{"compound": "CaAuAs", "space_group": "P-62m", "method": "PBEsol+D3(BJ)", "energy relative to the P-6m2 structure [meV/atom]": -47.55}
{"compound": "zirconium monotelluride", "space_group": "P6_3mc", "method": "SCAN", "energy relative to the P-6m2 structure [meV/atom]": 592.5}
{"compound": "2H-TaS2", "space_group": "P63/mmc", "method": "OFR2", "remark": "doubtful: it includes the strain energy of another functional's geometry", "energy relative to the P-6m2 structure [meV/atom]": 1.65}